Computed values

zincblende indium monoarsenide (F-43m), N_{As}, substitution level 1/16 / PBE / unit cell dimension a: 6.112 Å / average nearest-neighbor distance at the 4-coordinate dopant site: 2.271 Å / lattice volume change on a per-atom basis: -3.688 %
2H-WSSe (P63mc) / PBE+D3(BJ) / unit cell dimension a: 3.214 Å / c-axis lattice parameter: 12.42 Å / density: 8.814 g/cc / nearest-neighbor distance averaged over all atoms: 2.451 Å / average interlayer distance d: 6.212 Å
Hf2S3Se, sheet / r²SCAN / unit cell dimension a: 3.681 Å / unit cell dimension b: 6.369 Å / geometric thickness (center to center of the outermost atoms): 3.025 Å
BAs, C substituting for As in a sheet, 1 in 16 / PBEsol / unit cell dimension a: 3.321 Å / geometric thickness (center to center of the outermost atoms): 0.000 Å / average nearest-neighbor distance at the 3-coordinate dopant site: 1.551 Å / per-atom area change ΔA/A0: -2.433 %
MgCd2S3 (Pmn21) / r²SCAN / unit cell dimension a: 4.105 Å / unit cell dimension b: 12.33 Å / c-axis lattice parameter: 5.797 Å
In2GaAlN4 (Cm) / PBE / unit cell dimension a: 12.36 Å / unit cell dimension b: 3.361 Å / c-axis lattice parameter: 5.865 Å
TiMoTe4 (P-6m2), biaxially strained by +1.5% in the (0001) plane / rev-vdW-DF2 / unit cell dimension a: 3.691 Å / c-axis lattice parameter: 13.64 Å
RuAl2 (I4/mmm) / r²SCAN / unit cell dimension a: 3.122 Å / c-axis lattice parameter: 8.438 Å
ordered In0.5Ga0.5S, ultrathin sheet / PBEsol / unit cell dimension a: 3.702 Å / unit cell dimension b: 6.410 Å / nearest-neighbor distance averaged over all atoms: 2.433 Å / geometric thickness (center to center of the outermost atoms): 4.925 Å / mean bond length at the S site for 3-fold coordination: 2.433 Å
Ga2AlPAs2 (Pm), Te_{P} (next to 2 Al and 2 Ga), substitution level 1/4 / PBEsol / unit cell dimension a: 6.965 Å / unit cell dimension b: 4.013 Å / c-axis lattice parameter: 9.757 Å / average nearest-neighbor distance at the 4-coordinate dopant site: 2.698 Å / lattice volume change on a per-atom basis: 3.749 %
ScInO3 (R-3) / PBEsol / unit cell dimension a: 5.418 Å / c-axis lattice parameter: 14.37 Å / density: 5.667 g/cc / nearest-neighbor distance averaged over all atoms: 2.075 Å / mean bond length at the Sc site for 6-fold coordination: 2.124 Å
CrTi3ZrN5 (I4mm) / PBEsol / unit cell dimension a: 3.032 Å / c-axis lattice parameter: 21.24 Å / density: 6.069 g/cc / nearest-neighbor distance averaged over all atoms: 2.056 Å / shortest interatomic distance: 2.001 Å
α-trimagnesium diantimonide, biaxially strained by -1.5% in the (0001) plane / PBEsol / unit cell dimension a: 4.484 Å / c-axis lattice parameter: 7.238 Å; vs experimental value: unstrained Mg3Sb2 (α, La2O3 type, P-3m1): a = 4.582, c = 7.243 Å
zinc-blende TiC (F-43m) / PBEsol / unit cell dimension a: 4.685 Å
Sn5Si7 (Cm), As_{Si} (site 2 of 7), 4.76% As doping / r²SCAN / unit cell dimension a: 18.09 Å / unit cell dimension b: 4.204 Å / c-axis lattice parameter: 8.373 Å / average nearest-neighbor distance at the 4-coordinate dopant site: 2.681 Å / lattice volume change on a per-atom basis: 0.376 %
titanium monosilicide, (010) surface slab, approximately 8 Å thick / PBE / unit cell dimension a: 3.642 Å / unit cell dimension b: 3.800 Å / nearest-neighbor distance averaged over all atoms: 2.633 Å / geometric thickness (center to center of the outermost atoms): 6.280 Å